Task: estimate the r2SCAN+rVV10 result for Sb2Se2S(201) surface (space group Pnma).
Answer: γ_surf 0.27 J m-2

Task: estimate the HSE result for NbK3Te4 (space group Pnma).
Answer: theoretical direct gap Eg^dir 1.75 eV

Task: estimate the HSE result for Zn4TeSe3 (space group P-43m).
Answer: theoretical direct gap Eg^dir 2.13 eV and theoretical Eg (with SOC) 1.93 eV

Task: estimate the r²SCAN result for He_i in SnMgN2 (space group Pna2_1).
Answer: He binding energy (one added atom) -1.20 eV, excess volume of the cell with one added He atom over the pristine cell 3.2 Å3 and total magnetic moment of the cell with one extra He atom relative to the pristine cell 0.00 μB

Task: estimate the HSE result for Al4Ga2O9 (space group P-3c1).
Answer: theoretical direct gap Eg^dir 6.65 eV

Q: What does HSE give for tetragonal perovskite SnSrO3?
A: The theoretical band gap is 3.59 eV.
As measured, SnSrO3 (orthorhombic perovskite, Pnma) has a band gap of 4.27 eV (indirect).

Q: What does the study of doping limits (r2SCAN+rVV10, against HSE06's band edges) give for Zn3HgTe4 (space group Pmn2_1)?
A: The n-type pinning energy below the CBM is 0.475 eV and the p-type pinning energy relative to the VBM is -0.58 eV.

Task: estimate the the study of adsorption in HSE06 (starting from r2SCAN's structures) result for ZrHfN(10-11) surface (space group P3m1) (remark: on one of two sides that nearly tie).
Answer: HSE06-calculated hydrogen adsorption energy ΔE_H -1.515 eV

Task: estimate the r²SCAN result for Y2Al3Si (space group Pmm2).
Answer: modulus of rigidity 51 GPa and Young's modulus 126 GPa

Q: What does HSE give for MnMg4O5 (space group Immm)?
A: The theoretical band gap is 4.06 eV.

Task: estimate the r²SCAN result for CuPtNb6(201) surface (space group Pm-3).
Answer: workfunction 4.10 eV

Q: What does r²SCAN give for Ir3WTi4(314) surface (space group I4/mmm)?
A: The γ_surf is 2.72 J m-2.

Q: What does GGA-PBEsol give for MnNb36Si23 (space group Pmm2)?
A: The bulk modulus B is 206 GPa.

Task: estimate the HSE result for InZnAgSe3 (space group Cm).
Answer: theoretical band gap 0.95 eV

Task: estimate the r²SCAN result for Ir2Er3Li (space group P-3m1) (remark: with most of the surface rearranged).
Answer: elongation ratio of the Wulff shape 1, flatness of the minimum-surface-energy crystal shape 1.011, fraction of the Wulff shape covered by the predominant {hkl} family 28 %, Wulff-averaged surface energy 1.25 J m-2, formation energy of a 5 nm nanoparticle -0.623 eV atom⁻¹ and particle sphericity from the Wulff construction 0.96

Q: What does r²SCAN give for AlBO3 (space group Cc)?
A: The formation energy is -2.83 eV atom⁻¹.

Task: estimate the r²SCAN result for Tb2Pb2O7 (space group Fd-3m) (remark: 4f levels left out).
Answer: theoretical band gap 1.49 eV

Task: estimate the HSE06 with spin-orbit coupling where it matters, averaged at 300 K, over all directions result for RbMgP (space group P4/nmm) (carriers: holes).
Answer: average hole effective mass (HSE06) 1.05 m_e

Task: estimate the HSE result for PbTi2SnO6 (space group Amm2).
Answer: theoretical direct gap Eg^dir 2.48 eV

Q: What does r2SCAN+rVV10, for its lowest face give for NbInS2 (space group P-6m2)?
A: The γs is 0.43 J m-2 and the work function is 3.83 eV.

Task: estimate the the study of adsorption in HSE06 (starting from r2SCAN's structures) result for AlHg2CuTe4(110) surface (space group Pmn2_1).
Answer: CO adsorption energy (HSE06) -0.41 eV

Task: estimate the r²SCAN result for the (132) surface of Ca2AuZn5 (space group Cmcm).
Answer: workfunction 3.58 eV

Q: What does r²SCAN give for BaSr3O4 (space group Pm-3m)?
A: The ε_STH − ε_VBM is 1.13 eV and the STH binding energy is 0.39 eV.

Task: estimate the r2SCAN+D4 result for the (11-20) surface of rhombohedral GeSe (space group R3m).
Answer: γ_surf 0.41 J m-2